Calculated properties

We ran DFT-r2SCAN on Zr_W (site 1 of 2) in WMo₃N₄ (space group Cm, #8) (on 1 of 4 sublattice sites) and found that its a is 10.04 Å, its lattice parameter b is 5.757 Å, its c-axis lattice parameter is 5.651 Å, its mean dopant-site bond length (CN = 6) is 2.243 Å and its lattice volume change on a per-atom basis is 1.185 %.
We ran DFT (LDA) on the (100) surface of PdAg3 (space group I4/mmm) (6.2 Å film) and found that its density of states within about 0.2 eV of the Fermi energy is 0.310 states/eV per atom.
We ran B3LYP on V_Se× in W₂S₃Se (space group P3m1, #156) (calculated in a cell of 24 atoms) and found that its computed width of the largest electronic gap close to EF is 1.480 eV and its computed highest occupied to lowest unoccupied eigenvalue gap is 1.480 eV.
When a neutral H interstitial in AgGa2 (space group P4/mmm) (24-atom cell, Ga-rich) is calculated with DFT (LDA) (remark: doubtful: it includes the strain energy of another functional's geometry), the E_form is 0.29 eV.